First-principles data

hybrid DFT (HSE06) run on Cu2Zn2Ge3I12 [C2/m] finished: calculated least direct gap = 2.84 eV, calculated band gap with spin-orbit coupling = 2.61 eV
DFT (r2SCAN) run on Mg₉In₁₄GeS₃₂ [Cmm2], (1 1 0) surface finished: surface energy = 0.5 J/m2